Compound & Symmetry & Functional & Remark & Highest zone-center phonon [cm-1] \\
\hline
FeIr2Nb & Cmcm & MACE-MPA-0 (machine-learned potential) & without LO-TO splitting & 215 \\
TiIrCoCu & Pmmm & MACE-MPA-0 (machine-learned potential) & without LO-TO splitting & 260 \\
Sc4CGa2 & I4/mmm & HSE06 & without LO-TO splitting & 548 \\
In2NiCo4Ru & R-3m & PET-OMat-S (machine-learned potential) & without LO-TO splitting & 234 \\